Calculations on Mg2RuGa3 (#194) with r2SCAN yield a mean imaginary dielectric constant ε₂ due to interband transitions at wavelengths of 800 to 2500 nm of 28.

With r2SCAN, we obtain for Li3NbO4 (#139) a ΔEf of -2.56 eV atom⁻¹.

With HSE06, we obtain for Bi2AmO4At (#123) a calculated Eg^dir of 1.51 eV.

With r2SCAN with spin–orbit coupling, we obtain for Ac2WN4 (C2/m) a valence-band spin splitting Δv of 0.00 meV, a VB spin-splitting coefficient α of 0.00 eV Å, a conduction-band spin splitting Δc of 0.00 meV and a linear spin-splitting coefficient of the conduction band of 0.00 eV Å.

With r2SCAN, we obtain for Sc4GeCBi (#63) an interband imaginary permittivity ε″ at 0.5 eV of 19, an interband imaginary permittivity ε″ at 0.75 eV of 20, an interband imaginary permittivity ε″ at 1 eV of 20, an interband imaginary permittivity ε″ at 1.25 eV of 14, an interband imaginary permittivity ε″ at 1.5 eV of 13 and an interband imaginary permittivity ε″ at 2 eV of 15.

With r2SCAN with spin–orbit coupling, we obtain for ZnP4O11 (#14) a valence-band spin splitting Δv of 0.00 meV, a VB spin-splitting coefficient α of 0.00 eV Å, a conduction-band spin splitting Δc of 0.00 meV and a linear spin-splitting coefficient of the conduction band of 0.00 eV Å.

With r2SCAN, we obtain for NiAs-type VP a reflectance at 450 nm of 45 %, a reflectance at 550 nm of 47 %, a reflectance at 633 nm of 51 % and a reflectance at 650 nm of 52 %.

Calculations on C6H6BrN5 (#4) with r2SCAN+rVV10 yield a DOS effective mass md* of the conduction band of 8.0 m₀, a Nc at 300 K of 5.7e+20 cm⁻³, a ΔE to next CB of 0.00 eV, a hole effective mass of 10 m₀, a valence-band density-of-states effective mass of 7.4 m₀ and an effective valence band density of states (300 K) of 5.1e+20 cm⁻³.